Ba3Hf2MoO9 (space group P-3m1)
functional: r²SCAN+D3(BJ)-ATM
N(E) within ~0.4 eV of E_F: 0.189 states/eV per atom
spin polarization around the Fermi energy: 99.83 %
maximum atom-resolved spin moment: 1.221 μ_B

GaInPSb(100) surface (space group #25), 18.9 Å thick layer
functional: r²SCAN+rVV10
conduction band minimum below the vacuum level: 4.18 eV

Pt2Ir(10-10) surface (space group #164), 16.7 Å thick layer
functional: HSE06
work function Φ: 5.53 eV

Zn2Co2Cr (space group #139), neutral Co-on-Cr antisite (CoCr), 25-atom simulation cell
functional: LDA
N(E) within ~0.4 eV of E_F: 0.819 states/eV per atom

TiTlCs2Cl6 (space group #148)
functional: LDA
calculated largest E_g near the Fermi energy: 2.392 eV
calculated energy gap between occupied and unoccupied states: 0.000 eV

Na2CO3 (space group P63/mmc)
functional: PBEsol
formation energy from the elements: -1.77 eV/atom
observed: Na2CO3 (α): formation enthalpy = -1130.7 kJ/mol (298 K)

SnCd2Se4 (space group #82), Sn-site Cr (CrSn), 1 out of 5
functional: LDA+U
net μ_spin per cell: 2 μ_B
maximum atom-resolved spin moment: 2.784 μ_B

Ni9TiZr2 (space group #123), neutral missing Zr atom (VZr), supercell size: 48 atoms, reference: pure elements
functional: r²SCAN+rVV10
formation energy: 3.16 eV

Ni3Sb4O6F6 (space group #217), O-site N (NO), 1 out of 12
functional: r²SCAN+rVV10
remark: not the ground state; doubtful: the run may have ended in a false, metastable or unconverged electronic or spin state
net μ_spin per cell: 13 μ_B
maximum atom-resolved spin moment: 1.893 μ_B

AuAg2K3As2 (space group #12)
functional: PBEsol+D3(BJ)
remark: doubtful: it includes the strain energy of another functional's geometry
formation energy referenced to the R-3m phases of K3Au3As2 and K3Ag3As2: -8.227 meV per atom

ScSbSe (space group P4/nmm), (110) surface, 13.4 Å film
functional: r2SCAN
remark: doubtful
E_surf: 0.47 J/m²

Al4NP2Sb (space group #25)
functional: PET-OMAD-S (machine-learned potential)
atomic volume: 18.8 A^3/atom

HfCu2Rb2Te4 (space group #12)
functional: PBEsol
bulk elastic modulus: 33 GPa

Al6Zn2Sr (space group #123), neutral missing Zn atom (VZn), 36-atom simulation cell
functional: PBEsol
N(E) within ~0.4 eV of E_F: 0.431 states/eV per atom

Zr2TaSe6 (space group R-3), sheet, 2 layers
functional: HISS+SOC
calculated band gap E_g: 0.00 eV

Sc2NiAl4Si2 (space group I4/mmm)
functional: LDA
N(E) within ~0.2 eV of E_F: 0.364 states/eV per atom